Simulation summary

Task: estimate the r²SCAN result for Y3NiAl3Sn2 (P-62m).
Answer: electrons per atom (filled shells, Y 4d) 2.2, band centre from the Fermi level (filled shells, Y 4d) -2.40 eV, electrons per atom (filled shells, Ni 3d) 8.8, band centre from the Fermi level (filled shells, Ni 3d) -2.20 eV, electrons per atom (filled shells, Al 3p) 2.2 and band centre from the Fermi level (filled shells, Al 3p) -3.34 eV

Task: estimate the r²SCAN result for Ba(ClO3)2·H2O (C2/c).
Answer: electrons per atom (filled shells, Ba 5p) 6.0, band centre from the valence band top (filled shells, Ba 5p) -10.10 eV, electrons per atom (filled shells, H 1s) 0.4, band centre from the valence band top (filled shells, H 1s) -6.39 eV, electrons per atom (filled shells, Cl 3p) 2.4 and band centre from the valence band top (filled shells, Cl 3p) -6.69 eV